Compound; Case; Functional; Remark; Result
an As vacancy with added H near the interface of pseudomorphic In0.5Ga0.5As on InP(001); 0.8 Å into the In0.5Ga0.5As from interface 1; HISS; "one site in one model; a metastable level in HSE06; the same calculation in HSE06 missed its lab check"; (+1/0) charge transition level above the VBM of In0.5Ga0.5As 0.04 eV
O_As near the Al2O3/As-terminated In0.5Ga0.5As(001) interface; 9.4 Å into the In0.5Ga0.5As from interface 2, the lower As-terminated (001) face of In0.5Ga0.5As against Al2O3, at a site bonded to 2 Ga + 2 In; HISS; "one site in one model; one charge is only metastable; the same calculation in HSE06 missed its lab check"; "(+1/0) charge transition level above the VBM of In0.5Ga0.5As 1.07 eV; (+1/-1) charge transition level above the VBM of In0.5Ga0.5As 0.93 eV"